First-principles data

According to PBE+D3(BJ), a freestanding sheet of copper metasilicate [Pmma, no. 51] (layer number N = 1) (remark: not the ground state) has an ionization energy of 6.2 eV.